{"formula": "monoclinic HfO2", "sg": "P21/c", "case": "Se on O's site, charge -1, spin 1/2, on the O site with 3 Hf at a mean 2.08 Å, about C1 symmetry, nucleus: Se with 4 Hf at 2.45 to 2.96 Å and 3 O at 2.66 to 2.78 Å, part of the defect, 2.47 Å from the atom with the most spin", "xc": "HSE06", "remark": "the isotropic part lacks core polarization; in a test radical the isotropic part was over 25% off the all-electron value", "smallest-magnitude principal value of the ⁷⁷Se hyperfine tensor [MHz]": -19.7, "principal Se-77 HFCC of intermediate magnitude [MHz]": -21.1, "largest-magnitude principal value of the ⁷⁷Se hyperfine tensor [MHz]": -25.6}